First-principles data

Crystal, Case, Functional, Remark, Result
CCHCHCO on the (10-11) surface of ruthenium, -, rev-vdW-DF2, -, net Bader charge on the adsorbate -1.23 e; work function change on adsorption (one adsorbate per 0.93 nm²) -0.53 eV; highest harmonic wavenumber of the adsorbate 3086 cm-1
Mo((CH3)3CN)2(N(CH3)2)2 adsorbed on Mo(110) precovered with 14.3 Si per nm², simulation cell of 1.75 nm² in the surface plane, rev-vdW-DF2, an adsorbed state may be short-lived, net Bader charge on the adsorbate -0.46 e; work function change on adsorption -1.41 eV; highest harmonic wavenumber of the adsorbate 3063 cm-1
WCl5 on an otherwise clean Ir(111) surface, molecularly adsorbed at 0.98 per nm², r²SCAN+rVV10, -, net Bader charge on the adsorbate -0.38 e; work function change on adsorption 0.14 eV; magnitude of the adsorbate's Hirshfeld spin moment 0.71 μB
AlMeCl2 adsorbed on β-Si3N4(0001) with 6.0 NH2 and 6.0 NH per nm², "coverage 0.67 per nm², intact", r²SCAN+rVV10, -, net Bader charge on the adsorbate -0.02 e; vacuum level shift on adsorption 1.22 eV